Calculations on SrCu4Sb2 (R-3m) with r²SCAN yield a ρλ figure of merit along the worst transport axis of 30.8 ×10⁻¹⁶ Ω m².